First-principles data

* Sc8C3Se4O (space group R-3m, rhombohedral): HSE06 density of states within about 0.4 eV of the Fermi energy 0.241 states/eV per atom
* ZrIBr2 (space group Ama2, orthorhombic): r²SCAN+D3(BJ) (remark: doubtful: the cell's symmetry or starting geometry may have kept it from a lower structure) density of states within about 0.4 eV of the Fermi energy 0.524 states/eV per atom
* Sn2Ge5C (space group Pm, monoclinic), neutral interstitial C, cell size N_atoms = 32: vdW-DF2 density of states within about 0.4 eV of the Fermi energy 0.185 states/eV per atom
* In3Te4 (space group R-3m, rhombohedral), Au-on-In substitution (site 2 of 2), 1-in-12 replacement: rVV10 (remark: doubtful) density of states within about 0.4 eV of the Fermi energy 0.404 states/eV per atom
* Ag2Te2Se (space group P-1, triclinic): MS-B86bl density of states within about 0.4 eV of the Fermi energy 0.492 states/eV per atom
* Sn2Pt3SSe9 (space group P3m1, trigonal), neutral Se-on-Pt antisite defect (site 1 of 3), cell size N_atoms = 45: rVV10 density of states within about 0.4 eV of the Fermi energy 0.248 states/eV per atom
* Nb3W (space group R-3m, rhombohedral), neutral missing W atom, cell size N_atoms = 32: r²SCAN+SOC density of states within about 0.4 eV of the Fermi energy 1.079 states/eV per atom
* La2Pd2Bi (space group P4/mbm, tetragonal), neutral Bi-on-La antisite defect, cell size N_atoms = 30: HSE06 density of states within about 0.4 eV of the Fermi energy 0.455 states/eV per atom
* WTiSiC3 (space group P3m1), Ge substituting for C (next to 1 Ti and 3 W), 1 in 12: PBEsol density of states within about 0.4 eV of the Fermi energy 0.344 states/eV per atom
* Y2Pt4InGa (space group P-3m1): MS0 density of states within about 0.4 eV of the Fermi energy 0.481 states/eV per atom
* kotulskite (PdTe) (space group P63/mmc), Ru substituting for Pd, 1 in 16: MS-PBEl density of states within about 0.4 eV of the Fermi energy 0.542 states/eV per atom
* HfZr3N2 (space group P-3m1), neutral N vacancy (next to 2 Hf and 4 Zr), 36-atom cell: HSE06 density of states within about 0.4 eV of the Fermi energy 0.526 states/eV per atom
* LaRhIn (space group P31m, trigonal): rev-vdW-DF2 density of states within about 0.4 eV of the Fermi energy 0.727 states/eV per atom
* TiMo3S2Se6 (space group Cm), P substituting for S (next to 1 Mo and 2 Ti), 1 in 4: HSEsol density of states within about 0.4 eV of the Fermi energy 0.228 states/eV per atom
* BaAu2SnSb (space group I-4m2), neutral Sb-on-Sn antisite, 25-atom cell: r²SCAN+SOC density of states within about 0.4 eV of the Fermi energy 0.382 states/eV per atom
* NiAg2Al5 (space group R3m, rhombohedral): HSE06 density of states within about 0.4 eV of the Fermi energy 0.309 states/eV per atom